Calculated properties

| compound | space group | case | theory | remark | result |
|---|---|---|---|---|---|
| Cu2Sr2O5 | #55 | ε_[100] = +2.4%, uniaxial | HSE06 | doubtful | calculated minimum direct band gap 0.803 eV |
| PtNi2Zr5 | #115 | - | GAM | - | enthalpy of formation -0.17 eV per atom |
| GaAgMgBa | #160 | ε_[0001] = +2.4%, uniaxial | r²SCAN | doubtful | E(ε) − E(0) 2.644 meV per atom |
| HgSnSeTe | P63mc | - | r2SCAN+rVV10 | - | hole effective mass mh* harmonically averaged over directions 0.313 mₑ |